Calculations on ScBi2SbS6 [P1] with DFT (LDA) yield a ScBi3S6–ScSb3S6 mixing energy (R-3 endmembers as reference) of 1.171 meV per atom.